Q: What does HISS + one-dimensional multiphonon theory with HSE06 coupling give for a substitutional germanium atom next to a substitutional zinc atom in diamond cubic silicon (Fd-3m) (spin magnetic moments of 1 and 0 μB in charge states -1 and -2, respectively) (remark: such values missed their lab check badly, and real capture can be far faster)?
A: The direct MPE electron capture cross section at 300 K (initial charge -1) is 1e-18 cm².

Task: estimate the HSE06 + one-dimensional multiphonon theory result for calcium replacing tin in rutile tin dioxide (P4₂/mnm) (spin magnetic moments of 3 and 2 μB in charge states +1 and 0, respectively) (remark: the spin is unsure; the carrier changes its orbital on the way; from an extrapolated curve; such values missed their lab check badly, and real capture can be far faster).
Answer: σ_p (direct multiphonon, 300 K, q = 0) 3.4e-16 cm², σ_p (direct multiphonon, 150 K, q = 0) 4.2e-17 cm², σ_p (direct multiphonon, 450 K, q = 0) 9.1e-16 cm², direct multiphonon rate coefficient for hole capture at T = 300 K into the defect with initial charge q = 0 3.4e-09 cm³/s and thermal activation energy of σ_p near 300 K, hole capture by the defect in charge state 0 0.07 eV